## α-cadmium sulfate (space group Pmn21, #31), (100) slab, 9.9-Å-thick slab
PBE+D3 results
surface energy: 0.6 J/m2

## Al2Mg (space group P-3m1, #164), (11-20) slab, 7.4-Å-thick slab
DFT-LDA results
surface energy: 0.9 J/m2

## CrB-type strontium monosilicide (space group Cmcm, #63), (001) slab, 10.1-Å-thick slab
r2SCAN+rVV10 results
remark: doubtful: it includes the strain energy of another functional's geometry
surface energy: 0.8 J/m2

## NaCl-type tin selenide, (001) slab, 12.1-Å-thick slab
r²SCAN results
remark: doubtful: it includes the strain energy of another functional's geometry
surface energy: 0.1 J/m2

## Cu4Ni (space group C2/m, #12), (001) slab, 16.3-Å-thick slab
PET-OMat-S (machine-learned potential) results
surface energy: 1.7 J/m2

## B1 scandium nitride, (110) slab, 4.7-Å-thick slab
RPBE results
remark: doubtful: it includes the strain energy of another functional's geometry
surface energy: 2.8 J/m2

## iron selenide (space group P63/mmc, #194), (11-20) slab, 3.7-Å-thick slab
r²SCAN results
remark: doubtful: it includes the strain energy of another functional's geometry
surface energy: 0.2 J/m2

## ordered Sc0.75In0.25N (space group P4/mmm, #123), (110) slab, 6.8-Å-thick slab
GGA-PBE results
surface energy: 1.0 J/m2

## AgCu (space group C2/m), (001) surface, 4.3 Å film
EAM (force field) results
surface energy: 1.2 J/m2

## ordered Sn0.5Ge0.5O2 (space group P-421m, #113), (001) slab, 6.1-Å-thick slab
GGA-PBEsol results
surface energy: 1.3 J/m2

## ordered Sc0.5In0.5N (space group R-3m, #166), (11-20) slab, 8.2-Å-thick slab
GGA-PBE results
surface energy: 2.0 J/m2

## molybdenum (space group Im-3m, #229), (110) slab, 8.9-Å-thick slab
r2SCAN+SOC results
remark: doubtful: it includes the strain energy of another functional's geometry
surface energy: 3.1 J/m2
experiment: Mo (Im-3m): mean surface energy = 1.96 J/m² (at melting point)

## face-centered cubic lithium, (001) slab, 10.8-Å-thick slab
WC results
remark: doubtful: it includes the strain energy of another functional's geometry
surface energy: 0.5 J/m2

## magnesium germanium nitride (space group R-3m, #166), (11-20) slab, 5.9-Å-thick slab
PET-OMat-S (machine-learned potential) results
surface energy: 1.6 J/m2

## Zr2TiN3 (space group P-3m1, #164), (10-10) slab, 8.3-Å-thick slab
GGA-PBE results
surface energy: 2.5 J/m2

## B2 ruthenium aluminide, (110) slab, 12.6-Å-thick slab
SevenNet-0 (machine-learned potential) results
surface energy: 2.4 J/m2